Simulation summary

r2SCAN predicts that WC (P-6m2) (WC-type structure, in uniaxial strain normal to (10-10), lateral lattice held) has a strain energy at 1.2% tensile strain of 3.4 meV atom⁻¹, a strain energy at 3% tensile strain of 20.4 meV atom⁻¹, a strain energy at 6% tensile strain of 77.2 meV atom⁻¹, a strain energy at 9% tensile strain of 163.6 meV atom⁻¹, a strain energy at 12% tensile strain of 273.9 meV atom⁻¹ and a strain energy at 15% tensile strain of 401.9 meV atom⁻¹.
r2SCAN predicts that common salt (NaCl) (Fm-3m, #225) ([111] tensile deformation with full transverse and shear relaxation) (remark: past the first instability in r2SCAN) has a strain energy at 52.5% tensile strain of 572.3 meV atom⁻¹, a strain energy at 55% tensile strain of 616.4 meV atom⁻¹, a strain energy at 57.5% tensile strain of 661.0 meV atom⁻¹ and a strain energy at 60% tensile strain of 705.9 meV atom⁻¹.
r2SCAN gives vanadium metal (V) (Im-3m, #229) ([111] tensile deformation with full transverse and shear relaxation) a strain energy at 7.5% tensile strain of 14.2 meV atom⁻¹, a strain energy at 10% tensile strain of 22.8 meV atom⁻¹, a strain energy at 12.5% tensile strain of 36.6 meV atom⁻¹, a strain energy at 15% tensile strain of 56.8 meV atom⁻¹, a strain energy at 17.5% tensile strain of 83.5 meV atom⁻¹ and a strain energy at 20% tensile strain of 116.3 meV atom⁻¹.
r2SCAN predicts that cadmium(II) telluride (CdTe) (F-43m, #216) ([221] tensile deformation with full transverse and shear relaxation) has a strain energy at 15% tensile strain of 92.3 meV atom⁻¹, a strain energy at 17.5% tensile strain of 118.8 meV atom⁻¹, a strain energy at 20% tensile strain of 145.6 meV atom⁻¹, a strain energy at 22.5% tensile strain of 171.7 meV atom⁻¹ and a strain energy at 25% tensile strain of 196.1 meV atom⁻¹.
r2SCAN gives cadmium(II) selenide (CdSe) (F-43m, #216) ([111] tensile deformation with full transverse and shear relaxation) a strain energy at 1% tensile strain of 0.5 meV atom⁻¹, a strain energy at 2.5% tensile strain of 3.4 meV atom⁻¹, a strain energy at 5% tensile strain of 13.6 meV atom⁻¹, a strain energy at 7.5% tensile strain of 30.5 meV atom⁻¹, a strain energy at 10% tensile strain of 54.1 meV atom⁻¹ and a strain energy at 12.5% tensile strain of 83.5 meV atom⁻¹.
r2SCAN predicts that iridium(IV) oxide (IrO2) (P42/mnm, #136) (rutile-type structure, shear on (010) along [001], other stresses relaxed) (remark: run without spin, though a magnetic state lies lower at the highest stress) has a stored elastic energy under 1.4% shear deformation of 0.8 meV atom⁻¹, a stored elastic energy under 3.5% shear deformation of 4.8 meV atom⁻¹, a stored elastic energy under 7% shear deformation of 19.1 meV atom⁻¹, a stored elastic energy under 10.5% shear deformation of 43.0 meV atom⁻¹, a stored elastic energy under 14% shear deformation of 76.6 meV atom⁻¹ and a stored elastic energy under 17.5% shear deformation of 119.9 meV atom⁻¹.
r2SCAN gives pentatitanium trisilicide (Ti5Si3) (P63/mcm, #193) (structure type Mn5Si3, tensile axis ∥ [10-10], other σij = 0) a strain energy at 1% tensile strain of 1.2 meV atom⁻¹, a strain energy at 2.5% tensile strain of 7.2 meV atom⁻¹, a strain energy at 5% tensile strain of 27.9 meV atom⁻¹, a strain energy at 7.5% tensile strain of 60.2 meV atom⁻¹, a strain energy at 10% tensile strain of 102.2 meV atom⁻¹ and a strain energy at 12.5% tensile strain of 152.2 meV atom⁻¹.
r2SCAN gives indium monoantimonide (InSb) (F-43m, #216) (pure shear stress on the (111) plane in the [-1-12] direction) a stored elastic energy under 21% shear deformation of 97.6 meV atom⁻¹, a stored elastic energy under 24.5% shear deformation of 131.6 meV atom⁻¹, a stored elastic energy under 28% shear deformation of 168.5 meV atom⁻¹, a stored elastic energy under 31.5% shear deformation of 206.0 meV atom⁻¹ and a stored elastic energy under 35% shear deformation of 241.6 meV atom⁻¹.